First-principles data

Within HSE06 ΔSCF on r²SCAN+rVV10 geometries, a C atom (in C2H6N; bonded to 3 H and N; one of 2 alike) of the adsorbed product of the step Hf(NMe2)4 → Hf(NMe2)3* + NMe2* on clean β-Ga₂O₃(010) slab (0.73 nm⁻² coverage) (remark: not checked against measurements; the surface is metastable, as it has a lower form; the product may have lower forms) is found to have a C 1s CLS referenced to C bonded to 3 H and N in free Hf(NMe2)4, average of 8 like atoms of 0.30 eV.
Within r²SCAN molecular dynamics, one impact of a neutral 35 eV Ar atom on reorganized amorphous Si₃N₄ network with fluorine and NH present (normal incidence, impact parameter 1.77 Å to H (0.7 Å above the top) and 1.30 Å to N (at the top), slab at 0 K) (remark: not checked against measurements; a longer run might end differently; one trajectory, not a mean; a learned potential made the glass) is found to have a post-relaxation number of broken bonds between the remaining slab atoms of 1 and a number of bonds newly made in the slab between the atoms left, after relaxation of 1.
Within DD-PBE0 on HSE06 geometries, La on the Al site neighboring Ge on the Al site in alpha-Al₂O₃ (charge 0, spin 1/2, about C1 symmetry, nucleus: Ge with 6 O at 1.94 to 2.15 Å, part of the defect and with the most spin) (remark: this charge is never the stable one) is found to have a CQ(⁷³Ge) of 19.7 MHz and an integrated spin magnetization in the atom's Voronoi volume of 0.408 electrons.
The band of the rock of NH2 bonded to two Mo (mixed with the twist of NH2 bonded to two Mo; 2 modes per cell) at the reacting site after the step N2H4 → NH2* + NH2* (N2H4 dissociates at its N-N bond) on uncovered (110) face of molybdenum (1.1 nm² supercell) was studied in rev-vdW-DF2 (remark: not checked against measurements; the product may have lower forms), where its IR intensity per cell with the field normal to the surface equals 0.1 km/mol.
Within r²SCAN+rVV10 on r²SCAN geometries, cleavage through a sheet of Cr on Co sites in the (111) plane of CoSi2 in Fm-3m (fluorite-type structure, 2.05 Cr per nm² or 1 per 4 primitive cells of the plane, neutral cell, cut between atomic planes 1.53 Å apart, with Si outermost on both sides) (remark: not checked against measurements) is found to have a W_sep(with Cr) − W_sep(pure) per Cr atom for rigid cleavage of -0.44 eV, a maximum traction under rigid separation (estimated at the r2SCAN peak-traction opening) of 30.7 GPa and a relative shift of the maximum traction from the pure-crystal value, estimated at the opening of maximum traction in r2SCAN of -3.6 %.
SiHI₂ on the Si-terminated (112) surface of tetragonal MoSi₂ bearing 1.8 C₆H₆ species per nm² (1.65 nm² surface supercell) was studied in r²SCAN+rVV10//rev-vdW-DF2 (remark: the same calculation in rev-vdW-DF2 missed its lab check on clean surfaces; an adsorbed state may be short-lived; the clean surface's cell may differ in width), where its shift in adsorption energy vs. the clean surface (positive if weaker) equals 0.16 eV.
An O atom (neighbours Zn at 1.92 Å (which has 3 O), Zn at 1.93 Å (4 O), Zn at 1.95 Å (4 O), Zn at 2.08 Å (5 O); 3.52 Å from the defect) at an O vacancy holding one H (charge 0; as H on metal; the missing O was bonded to 1 Ga and 3 Zn; nearest metals Zn at 1.7 Å, Zn at 2.0 Å, Zn at 2.1 Å, Ga at 2.2 Å and Zn at 3.3 Å) in amorphous Ga-Zn-O with Ga:Zn = 1:2 was studied in LAK on r²SCAN geometries (remark: not checked against measurements; a learned potential made the glass; this form is never the stable one in HSE06), where its ¹⁷O isotropic hfcc equals -50.6 MHz, its smallest-magnitude principal value of the ¹⁷O hyperfine tensor equals -41.6 MHz, its intermediate-magnitude ¹⁷O A-tensor principal component equals -41.6 MHz and its principal ¹⁷O hyperfine coupling constant of largest magnitude equals -68.7 MHz.
The reaction H* + H* → H2(g) (recombinative desorption) at two top atoms that face each other across a trough (In-H and As-H) on otherwise adsorbate-free InAs(110) surface (surface cell area 1.57 nm²) was studied in ωB97M-V//r²SCAN+rVV10 (remark: r2SCAN+rVV10 missed its lab check on barriers), where its activation energy barrier (Ea) equals 0.99 eV and its Eb,rev referenced to the adsorbed products equals 1.43 eV.